Computed values

Calculations on Al3P2As [Imm2] (+1% uniaxial strain along [001]) with DFT (PBEsol) yield a mean atomic volume of 21.3 Å³ per atom.
With DFT (PBE), we obtain for MnFeNi$_{6}$ [P4/mmm] (uniaxial strain ∥ [001]: +3.6%) a mean atomic volume of 11.4 Å³ per atom.